DFT results

Task: estimate the r2SCAN meta-GGA result for a Ga atom (with a share of the trapped electrons; neighbours O at 1.81, 1.86 and 1.92 Å; nearest metal In at 2.59 Å; 2.5 Å from the defect) at interstitial H (charge -1; as a hydroxyl; nearest metals Zn at 2.4 Å, Zn at 2.5 Å, Ga at 2.5 Å, Ga at 2.5 Å and In at 2.8 Å) in InGaZnO4 in the amorphous state (remark: a learned potential made the glass; metals trap two of the electrons, and in HSE06 such forms are almost never as stable as charge +1).
Answer: additional s electron count in the atom's sphere compared with its defect-free value 0.08